Computed values

According to transition-state theory on r²SCAN+rVV10, the reaction Ru(PhEt)(Et-chd·H)* + H2 → RuH(PhEt)* + Et-chd·H2 on amorphous SiO2 with 4.1 OH per nm², carrying the product of O-H* + Ru(PhEt)(Et-chd) → O-Ru(PhEt)(Et-chd·H)* (1.45 nm² cell, gas at 10 Pa) (remark: not checked against measurements; a higher saddle may lie on the way; a lower path may exist; one patch of a glass that a learned potential made; the precursor's own reaction is doubtful; the slab has a lower form) has a log10 of the net rate per site in s⁻¹ at 150 °C, ignoring competing reactions of -5.1, a log10 of the net rate per site in s⁻¹ at 250 °C, ignoring competing reactions of -3.5, a log10 of the net rate per site in s⁻¹ at 350 °C, ignoring competing reactions of -2.3 and a log10 of the net rate per site in s⁻¹ at 450 °C, ignoring competing reactions of -1.5.

According to transition-state theory on r²SCAN+rVV10, the reaction Ru(dmbd)(CO)3 → C9H9O3Ru* + H* (by C-H scission; Ru(dmbd)(CO)3 = tricarbonyl(2,3-dimethylbutadiene)ruthenium) at a full inhibitor layer of acetic acid (bound by AcOH → C2H3O2* + ½ H2; 7.6 per nm²), less one molecule per cell, on bare Ru(0001) (1.57 nm² cell, gas at 10 Pa) (remark: not checked against measurements; a product has no bond to the surface, and might desorb; assumes that the H is carried off; with estimated vibrations) has a log10 of the net rate per site in s⁻¹ at 150 °C, ignoring competing reactions of -21.0, a log10 of the net rate per site in s⁻¹ at 250 °C, ignoring competing reactions of -17.5 and a log10 of the net rate per site in s⁻¹ at 350 °C, ignoring competing reactions of -15.1.

According to transition-state theory on r²SCAN+rVV10, the reaction [C2H3O2]* + AlMe2(OiPr) → Me* + [C2H3O2]AlMe(OiPr)* (AlMe2(OiPr) = isopropoxodimethylaluminium) at a full inhibitor layer of acetic acid (bound by AcOH + OH* → C2H3O2* + H2O; 5.4 per nm²) on a-Al₂O₃ with a surface OH coverage of 7.2 per nm² (1.11 nm² cell, gas at 10 Pa) (remark: not checked against measurements; one patch of a glass that a learned potential made; the product can fall back, so it assumes a further step that takes 1 s; the reference layer relaxed to a lower form; the slab has a lower form; with estimated vibrations) has a log10 of the net rate per site in s⁻¹ at 150 °C, ignoring competing reactions of -20.7, a log10 of the net rate per site in s⁻¹ at 250 °C, ignoring competing reactions of -20.3 and a log10 of the net rate per site in s⁻¹ at 350 °C, ignoring competing reactions of -20.0.

At the transition-state theory on HSE06-D3(BJ)//r²SCAN+rVV10 level, the reaction N-H* + HfCl4 → N-HfCl3* + HCl at a full inhibitor layer of pivalic acid (bound by tBuCOOH + NH2* → C5H9O2* + NH3; 3.4 per nm²), less one molecule per cell, on amorphous Si₃N₄ surface with 4.3 NH₂ nm⁻² and 4.3 NH nm⁻² (1.16 nm² cell, gas at 10 Pa) (remark: not checked against measurements; from a constrained structure, not a true saddle; its edge-sharing tetrahedra may be unusually reactive; one patch of a glass that a learned potential made; the slab has a lower form; the true top may be higher; with estimated vibrations) shows a log10 of the net rate per site in s⁻¹ at 150 °C, ignoring competing reactions of -8.0, a log10 of the net rate per site in s⁻¹ at 250 °C, ignoring competing reactions of -4.6 and a log10 of the net rate per site in s⁻¹ at 350 °C, ignoring competing reactions of -4.0.

At the transition-state theory on optB88-vdW//r²SCAN+rVV10 level, the reaction HfCpCl3 → C5H4Cl3Hf* + H* (by C-H scission; HfCpCl3 = trichloro(cyclopentadienyl)hafnium) at a full inhibitor layer of acetylacetone (enol) (bound by Hacac → C5H7O2* + ½ H2; 2.7 per nm²) on clean W(110) surface (1.48 nm² cell, gas at 10 Pa) (remark: not checked against measurements; assumes that the H is carried off; with estimated vibrations) shows a log10 of the net rate per site in s⁻¹ at 150 °C, ignoring competing reactions of -32.0, a log10 of the net rate per site in s⁻¹ at 250 °C, ignoring competing reactions of -26.2 and a log10 of the net rate per site in s⁻¹ at 350 °C, ignoring competing reactions of -22.3.